First-principles data

## tetragonal FeNiLi2 (space group P4mm, no. 99)
PBEsol+SOC results
calculated bandgap energy: 0.00 eV

## tetragonal Al4GaN4As (space group I-4m2, no. 119)
PET-MAD-S 1.6 (machine-learned potential) results
formation energy from the elements: -1.05 eV/atom

## Wadsley–Roth Nb12WO33, -1% biaxial strain in the (100) plane
PBEsol results
volume per atom: 13.7 Å³/atom

## MnTiF6 (space group Fm-3m), -0.5% biaxial strain in the (111) plane
HSE06 results
maximum local spin moment: 4.232 Bohr magnetons

## cubic Zr2Ru6C (space group Fm-3m, no. 225)
PBEsol results
density of states within about 0.2 eV of the Fermi energy: 0.928 states/eV per atom

## cubic ordered Mg0.75Cd0.25IrRhAl (space group P-43m, no. 215)
LDA results
remark: doubtful: it includes the strain energy of another functional's geometry
formation energy from the elements: -0.66 eV/atom

## tetragonal Ti4CuAl (space group P4/mmm, no. 123), -1.5% biaxial strain in the (110) plane
EAM (force field) results
E_strained − E_unstrained: 3.299 meV/atom
half-trace of the in-plane stress tensor (compression negative): -2.206 GPa

## rhombohedral Hf2Mn3Ir (space group R-3m, no. 166), spins up-up-down
AM05 results
net spin moment: 0.25 μB per atom

## tetragonal Lu3PdNi2 (space group P4/mmm, no. 123), +2% biaxial strain in the (100) plane, other dimensions held
WC results
density of states within about 0.2 eV of the Fermi energy: 0.643 states/eV per atom

## orthorhombic Li5MnPt6 (space group Immm, no. 71), on the lattice of Mg5MnPt6
HSE12 results
calculated bandgap energy: 0.00 eV

## monoclinic InScGe2O7 (space group C2/m, no. 12)
PBEsol results
median ħω of optical transitions: 8.534 eV

## tetragonal Pd8CoCuIn6 (space group I4/mmm, no. 139)
PBEsol results
net spin moment: 0.11 μB per atom

## C7H5NO5 (space group P-1), +1.5% biaxial strain in the (001) plane
HSE06+D3 results
calculated Eg (direct): 3.658 eV

## triclinic C32H30O8S2 (space group P-1, no. 2)
LDA results
remark: doubtful: the k-points may have missed a band edge, or a crossing of bands
effective mass of electrons: 4.10 m₀

## tetragonal W2B (space group I4/mcm, no. 140), at 6 GPa
PBEsol results
density of states within about 0.2 eV of the Fermi energy: 0.569 states/eV per atom

## orthorhombic Ag9Cu (space group Pmmm, no. 47)
GFN1-xTB (tight binding) results
remark: without LO-TO splitting
highest optical phonon frequency at Γ: 165 cm-1

## orthorhombic Fe14CoIn (space group Cmmm, no. 65)
PBEsol results
crystallographic density Dx: 8.618 g/cm³
nearest-neighbor distance averaged over all atoms: 2.423 angstrom
lattice parameter a: 5.711 angstrom
unit cell dimension b: 8.055 angstrom
cell parameter along the c axis: 8.004 angstrom
average of the 14 shortest interatomic distances from the In site: 2.656 angstrom

## trigonal Ga2InPAs2 (space group P3m1, no. 156)
r2SCAN results
volume per atom: 23.7 Å³/atom

## trigonal CaCu2Se2 (space group P-3m1, no. 164)
vdW-DF3-opt1 results
remark: doubtful: it includes the strain energy of another functional's geometry
formation energy from the elements: -0.85 eV/atom

## hexagonal Sr2FeCuP2 (space group P-6m2, no. 187)
LDA results
remark: not the ground state
calculated bandgap energy: 0.00 eV

## NbS2, two-dimensional crystal, +2% uniaxial strain in its plane, at right angles to a shortest lattice vector, other dimensions held
MS2 results
work function Φ: 5.43 eV

## tetragonal YSc2Al2N5 (space group I4/mmm, no. 139)
r2SCAN results
effective mass of electrons: 0.30 m₀

## trigonal Al3P2As (space group P3m1, no. 156)
B3PW91 results
calculated bandgap energy: 2.53 eV

## monoclinic PdCr2Te4 (space group C2/m, no. 12), on the lattice of PdTi2Te4
PBEsol results
density of states within about 0.2 eV of the Fermi energy: 0.507 states/eV per atom
spin polarization near the Fermi level: 23.16 %
maximum local spin moment: 2.818 Bohr magnetons

## monoclinic Zn4Pd6SnPb (space group C2/m, no. 12)
PET-OMat-S (machine-learned potential) results
formation energy from the elements: -0.42 eV/atom

## AlGa3AsSb3 (space group P3m1), +2% biaxial strain in the (0001) plane
optB88-vdW results
density of states within about 0.2 eV of the Fermi energy: 0.043 states/eV per atom

## tetragonal Ta4RhSn (space group I422, no. 97)
PBEsol results
calculated bandgap energy: 0.00 eV

## orthorhombic ordered Mg0.5Hg0.5S0.75Se0.25 (space group Cmm2, no. 35)
GAM results
remark: without LO-TO splitting
highest optical phonon frequency at Γ: 310 cm-1

## orthorhombic C6H2Br2N2O (space group P212121, no. 19), at 3 GPa
r2SCAN+D3(BJ) results
remark: without LO-TO splitting
highest optical phonon frequency at Γ: 3237 cm-1

## Ti2Ta2Ru2Co3Ni3 (space group P1)
HSE06 results
density of states within about 0.4 eV of the Fermi energy: 0.768 states/eV per atom

## cubic PuSe (space group Pm-3m, no. 221)
LDA results
c12: 67.48 GPa
c44: 51.93 GPa
maximum local spin moment: 5.439 Bohr magnetons
Poisson's ratio νH in the Hill approximation: 0.286
polycrystalline longitudinal elastic wave velocity vl: 3.516 km s⁻¹
polycrystalline shear wave velocity: 1.926 km s⁻¹

## orthorhombic Co7Ag (space group Fmm2, no. 42), +1% biaxial strain in the (001) plane
PBEsol+DMFT results
largest screened d-shell local moment in the paramagnetic phase: 0.935 Bohr magnetons
largest instantaneous d-shell moment m_inst: 1.653 Bohr magnetons
quasiparticle mass enhancement 1/Z: 2.522